Q: What does r²SCAN+rVV10 give for PbF4 (space group I4/mmm)?
A: The calculated energy gap is 2.65 eV.